Computed values

Calculations on an N atom (in a molecule with no bond to the surface; bonded to 2 C and Si; one of 2 alike) of intact adsorbed SiH2(NEt2)2 on hydroxylated (0001) surface of α-Al2O3 with a bridging OH density of 15.3 nm⁻² (adsorbed at an areal density of 0.73/nm²) with r2SCAN+rVV10 yield an internuclear distance of the nitrogen-carbon bond of 1.46 Å, an internuclear distance of the nitrogen-silicon bond of 1.72 Å and a z coordinate relative to the highest non-hydrogen atom of the slab without adsorbate of 4.2 Å.
With DFT-r2SCAN, we obtain for a Ga atom (bonded to 4 O; 3.80 Å from the defect) at an O vacancy holding two H (charge +2; as one H on metal and a hydroxyl; the missing O was bonded to 2 Ga and 1 Zn; nearest metals Ga at 1.8 Å, Zn at 2.2 Å, Ga at 2.9 Å, Zn at 3.1 Å and Ga at 3.2 Å) in a-GaZnO (Ga:Zn = 1:1) (remark: such values missed their lab check; a learned potential made the glass) a ⁷¹Ga quadrupole coupling constant (C_Q) of -15.1 MHz and a quadrupolar asymmetry parameter ηQ of 0.77.
Calculations on a Sc_Si-V_Si pair in 4H-SiC (hexagonal and quasi-cubic Si sites, net spin 2 μB at charge -1 and 3 μB at charge -2, metastable configuration at charge -1) with HISS (remark: the same atoms are lower as another defect; may be a broken-symmetry spin state; the spin is unsure; the pair isn't bound at some charges; such values missed their lab check) yield a vertical transition energy for radiative electron capture, initial charge state -1 of 1.30 eV, a vertical optical ionization energy, electron to the conduction band, initial charge state -2 of 1.80 eV, a photon energy of vertical emission on hole capture at charge -2, if radiative of 1.88 eV and a vertical photoionization energy for hole emission from charge state -1 of 2.38 eV.
With optB88-vdW//rev-vdW-DF2, we obtain for the Si2Cl6* → SiCl2SiCl3* + Cl* step on Co/Si-terminated CoSi(100) carrying 2.6 preadsorbed N,N'-dimethylacetamidinate (Me-amd) ligands per nm² (1.56 nm² cell, Me-amd: N,N'-dimethylacetamidinate) (remark: the same calculation in rev-vdW-DF2 missed its lab check on clean surfaces' barriers; the saddle has no imaginary mode on a rigid slab) an ETS − EIS, with the adsorbed reactant as initial state of 0.08 eV and a transition-state energy referenced to the vapor-phase reactant of -1.41 eV.
With r2SCAN+rVV10, we obtain for the reaction O-H* + AlBr3 → O-AlBr2* + HBr (first ligand exchange) on hydroxylated monoclinic HfO2(-111), with 2.3 terminal OH and 2.3 bridging OH per nm² (A_cell = 1.31 nm²) (remark: not checked against measurements; other bonds change too; that state lies past the path's highest saddle) a reactant adsorption energy (negative if bound) of -3.32 eV.
Calculations on the band of the torsion of OH bonded to Hf (mixed with the motion of the slab's own bonds; one mode per cell) at the reacting site after the step O-Hf(C5H5)2Cl* + H2O → O-Hf(C5H5)2(OH)* + HCl (earlier: HfCp2Cl2 binds at O-H and loses Cl as HCl) on α-cristobalite SiO2(101) with 4.9 single silanols per nm² (1.6 nm² cell) with DFT-PBEsol (remark: not checked against measurements; another conformer than in r2SCAN+rVV10; the product may have lower forms; less sure, as it couples to atoms that were held; rough, from few k-points) yield an integrated IR absorption intensity per cell, summed over both in-plane polarisations of 10 km/mol.
Calculations on the reaction Ru(PhEt)* → Ru(cyclo[C(CHCH3)CHCHCHCHCH])* + H* on Ru(10-11) (PhEt: ethylbenzene) with harmonic transition-state theory on RPBE//rev-vdW-DF2 (remark: an adsorbate's ring lies on the surface, and has nearly left its metal) yield a lg(k_rev/s⁻¹) at 300 °C, site-normalised, unit coverages of 5.7.
With HSE06 on r2SCAN geometries, we obtain for a Ga atom (bonded to 4 O; 3.85 Å from the defect) at an O vacancy holding one H (charge +1; as H on metal; the missing O was bonded to 3 Ga; nearest metals Ga at 1.9 Å, Ga at 1.9 Å, Ga at 2.2 Å, Ga at 3.2 Å and Ga at 3.4 Å) in non-crystalline Ga2O3 (remark: such values missed their lab check; a learned potential made the glass; the sign means little, as η is near 1) a ⁷¹Ga quadrupole coupling constant (C_Q) of -17.0 MHz.
Calculations on formation of cyclo[CCHCH2CHCCHCH2CH]* and H* from cyclo[CCH2CH2CHCCHCH2CH]* on the Pt(111) facet with harmonic transition-state theory on r2SCAN+rVV10//rev-vdW-DF2 (remark: the same calculation in rev-vdW-DF2 missed its lab check on barriers) yield a decadic logarithm of the forward rate coefficient in s⁻¹ at 200 °C of 6.4, a decadic logarithm of the forward rate coefficient in s⁻¹ at 300 °C of 7.6, a decadic logarithm of the forward rate coefficient in s⁻¹ at 400 °C of 8.4 and a lg(k_rev/s⁻¹) at 300 °C, site-normalised, unit coverages of 4.7.
With one-shot HSE06 on r2SCAN+rVV10 orbitals and geometries, we obtain for a free-standing (100) film of 6 cation layers cut from polar orthorhombic (Pca21) Hf0.5Zr0.5O2 (polar axis c, Hf and Zr in alternate planes, 1×2 cell, bare, doped with 1 Be for Hf and 1 O vacancy per 51 Å² cell, dopants in the middle layers) (remark: not checked against measurements; the doped film is only metastable; the k-mesh can miss a band edge) an E_vac − E_VBM at the face with the higher vacuum level before doping of 8.36 eV, a vacuum level minus VBM at the face whose vacuum level was lower before doping of 7.55 eV, an electron affinity at the face with the higher pre-doping vacuum level of 3.90 eV, an electron affinity of the surface that had the lower vacuum level before doping of 3.09 eV and a computed band-gap energy (counting any surface states) of 4.46 eV.
With rev-vdW-DF2//r2SCAN+rVV10, we obtain for SiH3(NMe2) adsorbed on bare β-Si3N4(10-10) (undissociated, 0.76 molecules/nm²) (remark: not checked against measurements; at best metastable, as a reacted form is lower in r2SCAN+rVV10) an adsorption energy, negative when adsorption is favourable of -2.55 eV.
With binary-encounter-Bethe (BEB) theory on G0W0 levels//ωB97X-D3(BJ), we obtain for gaseous GaCl2(OH) (name: dichloro(hydroxo)gallium) (remark: not checked against measurements) a total EI cross section (200 eV) of 8.82 Å², a total EI cross section (500 eV) of 5.49 Å² and a total EI cross section (1000 eV) of 3.44 Å².